Calculated properties

Within PBE0-D3(BJ)//ωB97X-D3(BJ), the gas-phase dissociative electron attachment e⁻ + AlH(tBu) → AlH + tBu⁻ (remark: not checked against measurements) is found to have a thermodynamic energy threshold E_thr at 0 K of 1.69 eV.

two H at a single O vacancy site in amorphous In Ga oxide with In and Ga in the atomic ratio 2:1 was studied in HSE06 (remark: a learned potential made the glass; not checked against measurements; the RPA puts such levels lower in energy), where its σ of ε(+2/0) over sites equals 0.16 eV and its site-to-site variation (standard deviation) of the +2/0 level, after any energetically favourable hop at each charge equals 0.19 eV.

Mo adatom (single) on Mo(110), top layer Mo_3Au in composition was studied in PBEsol (remark: the same calculation in r2SCAN+rVV10 missed its lab check on metal adatoms; the adatom is metastable, as it's lower once it enters or rearranges the surface; the added element's arrangement is assumed), where its adsorption energy relative to the free atom (negative = bound) equals -5.948 eV.

the decomposition of surface-bound Si₂H₆ to 2 surface-bound SiH₃ fragments on nickel/silicon-terminated NiSi(111) was studied in harmonic transition-state theory on RPBE//rev-vdW-DF2 (remark: the reactant is unbound in this method, so this means little), where its log10(k_1/s⁻¹), forward step, T = 200 °C equals 6.6, its log10(k_1/s⁻¹), forward step, T = 300 °C equals 7.7 and its log10(k_1/s⁻¹), forward step, T = 400 °C equals 8.4.

hydrolysis of the Si–O bond in the SiO₂ cluster model Si(OH)F₂-OSi(OH)₃ by H2O in aqueous solution (model with 3 extra explicit waters, reacting associatively in pure water) was studied in LC-ωPBE-D3(BJ)/SMD//B3LYP-D4 (remark: this method missed its lab check), where its free energy of the pre-reaction complex with respect to the isolated reactants at 25 °C equals -2.0 kJ/mol, its Gibbs free energy of the first transition state (Si-O bond formation) relative to the separated reactants at 25 °C equals 30.0 kJ/mol, its ΔG(INT1, adduct) at 25 °C relative to separated reactants equals 17.7 kJ/mol, its G_rel of the 2nd TS (H transfer, 25 °C, reference: reactants at infinite separation) equals 25.9 kJ/mol, its Gibbs free energy change from the separated reactants to the second intermediate, an adduct, at 25 °C equals 21.6 kJ/mol and its ΔG(separated reactants → H-transfer TS3) at 25 °C equals 35.2 kJ/mol.

the Hf adatom on Al-terminated D022 Al3Hf(101) (ideal cut, lowest-energy termination) was studied in PBEsol + transition-state theory with r²SCAN vibrations (remark: the same calculation in r2SCAN missed its lab check on pure metals' adatoms; its lowest form is Hf on Al's site plus Al adatom; a lower path may exist), where its log10 of the defect diffusivity perpendicular to [010] in cm²/s at 300 °C equals -15.8, its log10 of the surface-layer thickness–diffusivity product for mass transport (δD, cm^3 s^-1), 100 °C, across [010], at exact stoichiometry equals -50.4, its log10 of the surface-layer thickness–diffusivity product for mass transport (δD, cm^3 s^-1), 300 °C, across [010], at exact stoichiometry equals -36.2 and its log10 of the surface-layer thickness–diffusivity product for mass transport (δD, cm^3 s^-1), 400 °C, across [010], at exact stoichiometry equals -32.3.

interstitial O in non-crystalline In-Ga oxide of metal ratio In:Ga = 1:1 (peroxo site, q = 0 geometry: d(O–Ga) = 1.90 Å, d(O–In) = 2.43 Å, d(O′–In) = 2.12 and 2.14 Å, E_F = E_C, vs. ½O₂) was studied in HISS (remark: a learned potential made the glass; not checked against measurements, and a related check on crystals missed; one site in one model), where its defect formation energy E^f[X^q] for q = 0 equals 0.92 eV and its defect formation energy E^f[X^q] for q = -2 equals -1.21 eV.

Al(hfac)(CH3) adsorbed on Cu(111) (hfac: hexafluoroacetylacetonate) was studied in RPBE//rev-vdW-DF2 (remark: the same calculation in rev-vdW-DF2 missed its lab check), where its energy of formation from Al(s), CH₄(g), H₂O(g), HF(g) and H₂(g) equals 10.63 eV.

One H2O molecule in a-SiOCN (11 at.% H, Si₄₀O₄₀N₁₈C₁₀H₁₄ supercell) (saddle point at the diffusion bottleneck in one simulation cell, ring of 7 Si + 2 N + 5 O, center 1.33 Å from the nearest unperturbed host atom, closest contact d(H–O) = 1.40 Å) was studied in r²SCAN+rVV10 (remark: the glass is a bond-switching model; for the intact gas, which may also react with the glass), where its guest harm. vib. freq. (7th highest, glass fixed) equals 610 cm⁻¹ and its guest harm. vib. freq. (8th highest, glass fixed) equals 440 cm⁻¹.

The reaction Si-C + HF → Si-F + H-C of one molecule with one Si-C bond in amorphous silicon oxycarbide with 9% C and no H (modelled as Si42C10O64) (at one 1.97 Å bond picked for a low transition state, with the attacked Si bonded to 2 O and 2 C, and the leaving C to 4 Si at angles of 84°, 104° and 129° to the bond) was studied in r²SCAN on r²SCAN+rVV10 geometries (remark: the same calculation in r2SCAN+rVV10 missed its lab check on reaction energies; the glass is a bond-switching model), where its energy change on reaction, starting from the free gas and the gas-free glass (negative when favoured) equals -0.72 eV.

An N atom (bonded to 2 H and N, and to Ir of the surface) of intact adsorbed N2H4 on O-covered Ir(111) (0.25 ML, fcc sites, 2×2) (coverage = 0.98/nm2) was studied in RPBE ΔSCF on r²SCAN+rVV10 geometries (remark: not checked against measurements), where its N 1s core-level shift relative to N bonded to 2 H and one N in gas-phase N₂H₄ after adding the work function of the adsorbate-free surface equals 0.19 eV.

Within PBEsol ΔSCF on r²SCAN+rVV10 geometries, an N atom (in a molecule with no bond to the surface; bonded to 2 C and Zr; accepting an H bond from O; one of 4 alike) of intact adsorbed Zr(NEtMe)4 on SiO₂ (amorphous, 4.1 surface OH per nm²) (coverage = 0.69/nm2) (remark: not checked against measurements; one small patch, and a learned potential made the glass; the surface is metastable, as it has a lower form; at best metastable, as a reacted form is lower) is found to have a N 1s core-level shift with respect to N bound to 2 C and Zr in gaseous Zr(NEtMe)4 of 0.72 eV.

Within PBEsol ΔSCF on HSE06 geometries, a Si atom (bonded to 1 O at 1.67 Å and 3 Si at 2.33 to 2.43 Å; 0.6 Å into the Si from the Si/SiO2 interface at the channel's lower face) in a stack of La-doped HfO2/SiO2 on Si(001) (remark: atoms' shifts narrowly missed their lab check; one small model of the interface; the frozen core made Si's shifts 12% too large in test molecules) is found to have a Si 2p binding energy shift relative to the average inside the Si layer of 0.88 eV, an initial-state contribution to the Si 2p core-level shift relative to the mean line inside the Si of 0.57 eV and a screening contribution to the Si 2p binding energy shift relative to the average in the interior of the Si layer of 0.31 eV.

Within HSE06 on r²SCAN+rVV10 geometries, a superlattice built from repeated rutile TiO₂/GeO₂ (100) bilayers (repeating sequence of 2 then 2 cation planes, unstressed cell) (remark: not checked against measurements) is found to have an energy with respect to 0.5 rutile TiO₂ + 0.5 rutile GeO₂ of 14.0 meV per formula unit.

Within ωB97M-V//r²SCAN+rVV10, PH₃ adsorbate on a bare silicon (100) substrate, p(2×2) buckled-dimer surface (intact molecule, surface coverage 0.85 nm^-2) (remark: the same calculation in r2SCAN+rVV10 missed its lab check) is found to have a ΔE_ads (negative means binding) of -1.26 eV.

A Zn atom (neighbours O at 1.92, 1.93 and 1.96 Å; H at 1.64 Å; nearest metal Ga at 2.99 Å; 1.64 Å from the defect) at interstitial H (charge -1; as H on metal; nearest metals Zn at 1.6 Å, In at 1.8 Å, In at 3.2 Å, In at 3.4 Å and Ga at 3.5 Å) in a-InGaZnO (In:Ga:Zn = 2:1:1) was studied in LAK on r²SCAN geometries (remark: such values missed their lab check; a learned potential made the glass; usually not the lowest form at this charge; includes a lasting rearrangement of the glass), where its ⁶⁷Zn NMR quadrupolar coupling parameter C_Q equals 11.3 MHz and its quadrupolar asymmetry parameter η_Q equals 0.77.

The band of the rock of NH2 bonded to Si (3 modes per cell) at the reacting site before the step N-H* + Hf(OMe)4 → N-Hf(OMe)3* + MeOH on β-Si3N4(0001) with 6.0 NH2 and 6.0 NH per nm² (1.5 nm² cell) was studied in PBEsol (remark: such values missed their lab check in r2SCAN+rVV10; less sure, as it couples to atoms that were held), where its harmonic vibrational frequency (intensity-weighted average) equals 891 cm⁻¹.

Within BEEF-vdW on rescaled rev-vdW-DF2 geometries, one Ag atom filling a single Si vacancy 3.0 Å beneath the Co/Si-terminated (100) facet of CoSi (remark: the same calculation in rev-vdW-DF2 missed its lab check on pure metals) is found to have a seg. energy (ref. like site at depth 4.4 Å, negative favors this site) of -0.04 eV.

Within r2SCAN, an O atom (bonded to 3 Ga at 1.87 to 1.90 Å) in low-density non-crystalline InGaZnO₄ (mass density 4.75 g/cm³) (pristine structure from quench run 6) (remark: such values missed their lab check; a learned potential made the glass) is found to have a ¹⁷O quadrupole coupling constant (C_Q) of 5.79 MHz and a quadrupolar asymmetry parameter η_Q of 0.05.

the gas-phase reaction Al(Me-amd)Cl2 → AlCl2 + Me-amd (Me-amd: N,N'-dimethylacetamidinate) was studied in RPBE//PBE0-D3(BJ) (remark: not checked against measurements), where its ΔH_298K of reaction equals 435.2 kJ/mol.

Within ωB97M-V/SMD//B3LYP-D4 with no outer waters, [Ni(C₃H₄N₂)(H₂O)₅]²⁺ dissolved in water (octahedral, triplet, ligand bound by 1 ring N, protonated at ring N; ligand, in any protonation state: imidazole) is found to have a Wiberg bond order of the Ni–N(ring) bond of 0.25, a Ni–O_w Wiberg bond index (min) of 0.15 and a largest Ni–O(water) Wiberg bond index of 0.16.

Within r²SCAN+rVV10, wurtzite GaN alloyed with Li and Zr at 4.17% and 8.33% of the cation sites, respectively (0 GPa, Ga₄₂Zr₄Li₂N₄₈ quasirandom supercell, single configuration, one polar domain) (remark: not checked against measurements) is found to have a C11 of 317 GPa, a C12 of 131 GPa, a C13 of 105 GPa, a C33 of 330 GPa and a C44 of 84 GPa.

Within HSE06, Mg on Mo's site in free-standing monolayer 2H-MoS2 (remark: such values missed their lab check) is found to have a (+/0) level relative to the valence band maximum of 0.17 eV, a (+/0) level's depth below the conduction band minimum of 2.05 eV, a (+1/0) charge transition level relative to the vacuum level of -6.20 eV, a (0/−) level relative to the valence band maximum of 1.10 eV, a (0/−) level's depth below the conduction band minimum of 1.12 eV and a (0/-1) charge transition level relative to the vacuum level of -5.27 eV.

the prereaction complex for gas-phase formation of RuH(C₆H₆)(OH) from Ru(C₆H₆) and H₂O by oxidative addition (OA) (spin triplet) was studied in ωB97M-V//ωB97X-D3(BJ) (ωB97X-V for some structures) (remark: not checked against measurements), where its enthalpy change from the free reactants at 298 K equals -47.5 kJ/mol.

HCl adsorbed on Cl-precovered Rh(111) with 7.0 Cl atoms per nm² (1.01 nm² of surface per periodic cell) was studied in rev-vdW-DF2 (remark: this method missed its lab check on clean surfaces), where its binding energy to the surface (negative if bound) equals -0.23 eV.

the reaction AlH3(N(CH3)3)* → AlH2(N(CH3)3)* + H* on Al/Ni-terminated NiAl(110) precovered with 4.3 CO per nm² (0.94 nm² of surface per periodic cell) was studied in rev-vdW-DF2, where its aluminum-hydrogen distance in the activated complex (bond being broken) equals 2.34 Å, its ν‡ (magnitude of the imaginary frequency, fixed slab) equals 249 cm⁻¹, its net Bader charge on the adsorbate in the activated complex equals 0.25 e and its ZPE difference between transition state and initial state equals -0.05 eV.

Within r²SCAN + Landauer transport, the hcp Ru(0001) / Ta-terminated CuAl2-type Ta2Si(110) junction (bottom layer named first, 13:4 surface-cell coincidence, residual strain ≤ 1.8%, close-packed rows at 15° to those of the preceding crystal) (remark: this method missed its lab check on sharp joins of pure metals; an idealized interface; may not be converged; a lower structure may exist) is found to have a specific resistance of 3.35 fΩ m², a mean electron reflectivity seen from the lower Ru of 87.7 %, a mean electron reflection probability for incidence from the upper Ta₂Si of 50.3 % and a conductance per area from the Landauer formula of 0.2060 ×10¹⁵ S/m².

Within HSE06 ΔSCF on r²SCAN+rVV10 geometries, a C atom (bonded to 3 H and Si; one of 3 alike) of intact adsorbed SiMe3F on amorphous Al2O3 with 7.2 OH per nm² (coverage 0.90 per nm²) (remark: not checked against measurements; one small patch, and a learned potential made the glass; the surface is metastable, as it has a lower form) is found to have a core-level C 1s binding-energy shift (relative to C bonded to 3 H and Si in gaseous SiMe3F) of -0.16 eV.

Within PBE0-D3(BJ)//ωB97X-D3(BJ), gaseous BMe(AsH3) (name: (arsine)(methyl)boron) (remark: not checked against measurements; the ion is at best metastable) is found to have a vertical photodetachment energy of the anion of 0.74 eV.

A substitutional indium impurity at the gallium site in monoclinic Ga₂O₃ (octahedral Ga site, neutral charge state) was studied in HSE06, where its minimum principal value of the onsite force-constant tensor Φ_ii of the indium atom equals 15.4 eV/Å², its middle eigenvalue of the on-site force-constant matrix of In equals 22.1 eV/Å² and its on-site IFC of In (stiffest axis) equals 25.2 eV/Å².

the gas-phase dissociative ionization e⁻ + MePO3H2 → CH2P(O)(OH)2 + H⁺ + 2 e⁻ (parent molecule: methylphosphonic acid) was studied in B2GP-PLYP-D3(BJ)//ωB97X-D3(BJ) (remark: not checked against measurements), where its thermodynamic energy threshold E_thr at 0 K equals 17.91 eV.

Within r²SCAN-D4//PBE0-D3(BJ), the gas-phase reaction RuCpMe(CO)2 → RuMe(CO)2 + Cp (remark: not checked against measurements) is found to have a BDE at 298 K of 400.1 kJ/mol.